| compound | case | method | remark | (+6/+5) charge transition level above the a-InGaZnO₄ VBM [eV] | (+5/0) charge transition level above the a-InGaZnO₄ VBM [eV] |
|---|---|---|---|---|---|
| N-for-O substitution with extra H near the interface of a-SiO₂ capping a-InGaZnO₄ (model 2) | 6.4 angstroms inside the InGaZnO₄ (amorphous) from interface 1 | HISS | one site in one model; includes a wider rearrangement of the stack; an unsure charge correction; its depth differs with its charge; the same calculation in HSE06 missed its lab check | 1.20 | 2.08 |